Computed values

InGaNAs [Pmn21] (-3% (001) biaxial strain) was studied in MS1, where its density of electronic states g(E) within roughly 0.2 eV on either side of the Fermi level equals 0.027 states/eV per atom, its E(ε) − E(0) equals 15.13 meV per atom and its mean in-plane stress (negative in compression) equals -4.004 GPa.
Within PBEsol, AuLi2Si [F-43m] (lattice parameters set to Li2AuGe values) is found to have a density of electronic states g(E) within roughly 0.2 eV on either side of the Fermi level of 0.266 states/eV per atom, an average electron speed at the Fermi level of 9.435 10⁵ m/s, a direction-averaged Drude plasma frequency of 6.720 eV and a bulk resistivity × MFP, directional mean of 10.76 10⁻¹⁶ Ω m².
Within HISS, SrZnGa4 [P6/mmm] is found to have a density of electronic states g(E) within roughly 0.2 eV on either side of the Fermi level of 0.353 states/eV per atom.
IrBa [R-3m] (at 8 gigapascals) was studied in PBEsol, where its density of electronic states g(E) within roughly 0.2 eV on either side of the Fermi level equals 0.787 states/eV per atom, its average electron speed at the Fermi level equals 2.898 10⁵ m/s and its largest atomic spin magnetic moment equals 0.000 Bohr magnetons.
Fe5W3 [P4/mmm] was studied in WC, where its density of electronic states g(E) within roughly 0.2 eV on either side of the Fermi level equals 0.782 states/eV per atom, its spin polarization near the Fermi level equals 7.02 % and its largest atomic spin magnetic moment equals 2.023 Bohr magnetons.
Within MS-PBEl, Mo3Ta4 [I4/mmm] is found to have a density of electronic states g(E) within roughly 0.2 eV on either side of the Fermi level of 0.792 states/eV per atom.
Within rSCAN, Ta2NbHfC4 [P2/m] is found to have a density of electronic states g(E) within roughly 0.2 eV on either side of the Fermi level of 0.311 states/eV per atom.
Within LDA, Ge2C [I41/amd] is found to have a density of electronic states g(E) within roughly 0.2 eV on either side of the Fermi level of 0.143 states/eV per atom.
ZnHfSc2N [P4/mmm] was studied in HSE06, where its density of electronic states g(E) within roughly 0.2 eV on either side of the Fermi level equals 0.298 states/eV per atom.
Within r²SCAN, TiHf3N4 [Pmm2] is found to have a density of electronic states g(E) within roughly 0.2 eV on either side of the Fermi level of 0.287 states/eV per atom.
Within r2SCAN+D3(BJ)-ATM, RhTi3 [Pm-3n] (lattice parameters set to Ti3Au values) is found to have a density of electronic states g(E) within roughly 0.2 eV on either side of the Fermi level of 1.429 states/eV per atom.
AlAu2Pd2 [I4/mmm] was studied in r²SCAN, where its density of electronic states g(E) within roughly 0.2 eV on either side of the Fermi level equals 0.278 states/eV per atom, its direction-averaged Drude plasma frequency equals 6.613 eV, its unscreened plasma energy in the basal plane equals 6.577 eV, its bare c-axis plasma frequency ωp,c equals 6.684 eV, its bulk resistivity × MFP, directional mean equals 11.16 10⁻¹⁶ Ω m² and its in-plane ρ0 × λ (⊥ c) equals 10.57 10⁻¹⁶ Ω m².